Simulation summary

Within HISS, In5P4As(11-20) (No. 166) (3.9 Å film) (remark: doubtful) is found to have a theoretical energy gap of 0.5 eV.

The (110) surface of TaMo2 (P4/mmm) (6.7 Å film) was studied in r2SCAN+SOC, where its electron work function equals 4.7 eV.